1. germanium vacancy close to the Ge(001)/GeO2 interface, 8.4 Å on the Ge side of interface 2, site bonded to 4 Ge atoms: HSE06 (remark: one site in one model; not converged with the cell's size; this method missed its lab check) vertical level above valence band of Ge (charge -1 to -2) 0.31 eV, relaxation energy after the vertical transition (charge -1 to -2) 0.14 eV, vertical level above valence band of Ge (charge -2 to -1) 0.04 eV, relaxation energy after the vertical transition (charge -2 to -1) 0.13 eV, mass-weighted displacement ΔQ between the charge states (-1/-2) 3.2 amu^½ Å